| compound | space group | case | method | calculated electronic band gap [eV] |
|---|---|---|---|---|
| AuYS₂ | R3̄m | - | DD-r2SCANH | 3.17 |
| Pd₂ReTi₃ | P4/mmm | same cell size and shape as Ti₃ReNi₂ | HISS | 0.00 |
| TiNiAs | P63/mmc | on the lattice of HfNiAs | PBEsol | 0.00 |
| SrCuN | P42/mmc | - | sX-LDA | 0.76 |
| Al₆PAs₄Sb | P3m1 | - | PBEsol | 0.51 |
| Co₂NiSiGe | P6̄m2 | - | HSE06 | 0.00 |
| Y₄MgSe₇ | Cm | +3% strain applied along the [010] axis | DD-RSH-CAM | 1.74 |
| GaPSiS | P3m1 | - | LDA (VWN) | 0.85 |